{"compound": "Y4Bi3PS4", "space_group": "I-42m", "method": "HSE06", "remark": "doubtful", "energy of mixing from YBiS and YPS in the P4/nmm structure [meV/atom]": 11.95}